Computed values

With DFT (LDA), we obtain for the (100) surface of GeSi2 (Imm2) (7.8 Å film, hydrogen-capped) a conduction band minimum below the vacuum level of 3.6 eV. With DFT-PBE, we obtain for CuPt-type GaInP2 (11-20) (8.1 Å thick film) a conduction band minimum below the vacuum level of 3.9 eV. With RPBE+D3(BJ), we obtain for a (110)-oriented surface of ZnTe (zinc telluride) (4.4 Å thick film) a conduction band minimum below the vacuum level of 2.9 eV. Experiment gives ZnTe (cubic, F-43m) an electron affinity of 3.53 eV (298 K). Calculations on rhombohedral In5P2As3 (11-20) (R3m) (6.4 Å thick film) with DFT (LDA) yield a conduction band minimum below the vacuum level of 4.7 eV. With DFT-PBE, we obtain for orthorhombic Zn4MgSeTe4 (100) (Imm2) (4.4 Å thick film) a conduction band minimum below the vacuum level of 3.6 eV. With DFT-PBEsol, we obtain for the (001) surface of Cu2S (P43212) (13.0 Å film) a conduction band minimum below the vacuum level of 3.6 eV. In experiments on Cu2S (phase not stated), the electron affinity is 4.4 eV. Calculations on the (11-20) surface of ScAlN2 (P3m1) (5.0 Å film) with DFT-HSE06 yield a conduction band minimum below the vacuum level of 2.2 eV. With PBEsol+D3, we obtain for a sheet of monoclinic Sn3S2Se4 (Cm) (1 ML) (remark: doubtful) a conduction band minimum below the vacuum level of 5.2 eV. Calculations on a sheet of rhombohedral GeSb2S2Te2 (R3m) (1 ML) with rev-vdW-DF2 (remark: doubtful) yield a conduction band minimum below the vacuum level of 4.0 eV. With DFT-PBE, we obtain for a sheet of Ge2TeS a conduction band minimum below the vacuum level of 3.3 eV. Calculations on the (11-20) surface of In3PAsSb (P3m1) (4.3 Å film) with DFT-PBE yield a conduction band minimum below the vacuum level of 3.4 eV. Calculations on 2H-NbLiS2 (11-20) (P63/mmc) (6.7 Å thick film) with DFT-PBEsol yield a conduction band minimum below the vacuum level of 3.9 eV. Calculations on a (11-20)-oriented surface of rhombohedral Al2O3 (alumina) (R3m) (7.5 Å thick film) with HSE06@PBE yield a conduction band minimum below the vacuum level of 3.0 eV. When Al2O3 (phase not stated) is measured, the electron affinity is 1.35 eV. Calculations on B1 lead telluride (001) (19.7 Å thick film) with DFT (LDA) yield a conduction band minimum below the vacuum level of 4.0 eV. Experiment gives PbTe (cubic, Fm-3m) an electron affinity of 4.6 eV (298 K). Calculations on a (001)-oriented surface of tetragonal ZrTiO4 (zirconium titanate) (I41/a) (5.2 Å thick film) with DFT-PBEsol yield a conduction band minimum below the vacuum level of 4.2 eV. Calculations on rhombohedral In2PSb (11-20) (R3m) (6.6 Å thick film) with PW91 yield a conduction band minimum below the vacuum level of 4.3 eV.